DFT results

zinc blende AlN with B on 4.17% of the cation sites, stress-free, one quasi-random Al46B2N48 cell by r2SCAN+rVV10 (remark: not checked against measurements) => energy above the wurtzite phase 46.2 meV per formula unit
clean a-InGaZnO₄ slab, reaction NH3 → NH2* + H* (dissociative adsorption), 1.16 nm² cell by r2SCAN+rVV10 (remark: one patch of a glass that a learned potential made; so low a frequency is only rough) => lower bound on the imaginary frequency of the transition state 142 1/cm
bare (001) surface of C54-TiSi₂, Si atom (bonded to 3 Cl and Si, and to Si of the surface) of intact adsorbed Si2Cl6, coverage 0.64 per nm² by PBEsol ΔSCF on r2SCAN+rVV10 geometries (remark: not checked against measurements; the thin slab distorts; the surface is metastable, as it has a lower form; partly dissociated, with a bond stretched by over 18%; at best metastable, as a reacted form is lower; a bond of the surface opens) => ΔBE(Si 2p3/2) vs. Si bonded to 3 Cl and Si in Si₂Cl₆(g) after adding Φ of the adsorbate-free surface -3.94 eV
wurtzite GaN, vacancy-silicon pair (V_Ga–Si_Ga), charge 0, spin 1, about C1 symmetry, nucleus: Ga with 4 N at 1.93 to 1.95 Å, 3.89 Å from the atom with the most spin, mean of 2 alike by PBEsol on HSE06 geometries (remark: the ground state is unsure) => ⁶⁹Ga quadrupolar coupling constant C_Q 11.0 MHz, net unpaired spin inside the atomic Voronoi polyhedron -0.002 electrons
(1 0 2)-oriented NbAl₃ surface (#139), axes: 3.8 × 3.8 × 8.6 Å by RPBE//rev-vdW-DF2 (remark: not checked against measurements) => surface energy γ 2.1 J m⁻²
bare Ir(111), C atom (in CO; bonded to O, and to Ir of the surface; one of 2 alike) of reacted CoCp(CO)2 (split into C5H5Co (on Ir) and 2 × CO (on Ir)), coverage 0.98 per nm² by PBEsol ΔSCF on r2SCAN+rVV10 geometries (remark: not checked against measurements; other products may be lower) => ΔBE(C 1s) vs. C bonded to O and Co in CpCo(CO)2(g), adsorbate-free work function added -1.02 eV
aqueous-phase [In(C₆H₁₅NO₃)(H₂O)₃]3+, capped octahedral, singlet, ligand bound by 3 alcohol OH and 1 amine N, protonated at coordinated alcohol O ×3; ligand, in any protonation state: triethanolamine by ωB97M-V/SMD//B3LYP-D4 with no outer waters => IAO charge on In 1.56 e, intrinsic atomic orbital charge on the triethanolamine ligand 0.89 e, IAO group charge averaged over the water ligands 0.18 e, net atomic charge of the most positive H from IAO population analysis 0.441 e
N impurity at the fcc-Cu Σ13(320)[001] STGB, most stable interstitial site, one solute atom per 0.69 nm² by r2SCAN (remark: this method missed its lab check) => energy change on moving the solute from an interstitial site in bulk Cu to the segregation site -0.78 eV
antipolar orthorhombic (Pbca) ZrO2 with Cr on 6.25% of the cation sites and compensating vacancies on 1.56% of the O sites, stress-free, one quasi-random Zr30Cr2O63 cell by r2SCAN+rVV10 (remark: not checked against measurements) => min(a_pc, b_pc, c_pc) 5.030 Å, median of the three pseudocubic lattice parameters 5.068 Å, longest pseudocubic lattice constant 5.234 Å
Pb-substituted m-phase HfO₂ (P21/c) with a Pb cation fraction of 9.38% and a compensating O-vacancy fraction of 4.69%, stress-free, one quasi-random Hf29Pb3O61 cell by PBEsol (remark: not checked against measurements) => min(a_pc, b_pc, c_pc) 5.067 Å, median of the three pseudocubic lattice parameters 5.221 Å, longest pseudocubic lattice constant 5.289 Å
ZB InP, interstitial hydrogen atom (Hᵢ), charge -1, no free-carrier scattering, 1e20 defects/cm³ by HSE06 (partly with r2SCAN force constants) + T-matrix and Boltzmann transport (remark: the same calculation in r2SCAN missed its lab check on dopants that give free carriers; the defect's scattering is probably a little low; rough, as an atom is too loosely held to be harmonic; rough, as it relaxed to another structure than r2SCAN's; that move may be an artifact of one k-point) => κ_lat(200 K) 25.9 W/(m·K), κ_lat(400 K) 17.3 W/(m·K), κ_lat(600 K) 12.8 W/(m·K)
single Au adatom on Au(111) under 1.5% biaxial compressive strain by PBEsol (remark: the same calculation in r2SCAN+rVV10 missed its lab check on metal adatoms) => adsorption energy referenced to the isolated gas-phase atom (negative if bound) -2.756 eV